[r²SCAN] ZnCd5S2Se4 (P31m), (10-10) facet, slab thickness = 18.9 Å: ⟨d_NN⟩ = 2.496 Å, slab thickness d between the centres of the outermost atoms = 17.15 Å, minimum interatomic distance = 2.430 Å
[HSE] Rh12PtCo2 (I4/m): net spin moment = 0.54 Bohr magnetons per atom
[HSE] Cd5S2Te3 (Imm2), (100) facet, slab thickness = 8.8 Å: E_vac − E_CBM = 3.74 eV
[r²SCAN] AlInS2 (C2): reciprocal of the direction-averaged inverse hole effective mass = 1.399 m_e
[HSE] Sc4C3 (I-43d), Mo substituting for Sc, 1 in 16: computed maximum gap around the Fermi energy = 0.320 eV, computed HOMO-LUMO energy gap ΔE_HL = 0.000 eV
[DFT-LDA] GaAl7Sb8 (P3m1): computed maximum gap around the Fermi energy = 0.477 eV, computed HOMO-LUMO energy gap ΔE_HL = 0.477 eV
[HSEsol] Al5Ga4Zn (P2/m), (110) facet, slab thickness = 4.1 Å: computed E_gap = 0.00 eV
[HSE] ZnZr4Hf (P4/mmm), (101) facet, slab thickness = 12.2 Å (remark: doubtful: it includes the strain energy of another functional's geometry): surface energy per unit area = 1.82 J/m2
[SOGGA] Cu5Pd4 (I4/mmm): density of states within about 0.2 eV of the Fermi energy = 0.564 states/eV per atom
[r²SCAN] Y3PS2 (C2/m): density of states within about 0.4 eV of the Fermi energy = 0.352 states/eV per atom
[GGA-PBEsol] TiZr2HfN4 (I-4m2), neutral vacancy on the N sublattice (V_N) (next to 1 Hf, 2 Ti and 3 Zr), periodic cell with 32 atoms: density of states within about 0.4 eV of the Fermi energy = 0.388 states/eV per atom
[GGA-PBEsol] Al4Mo (Cm): density of states within about 0.4 eV of the Fermi energy = 0.372 states/eV per atom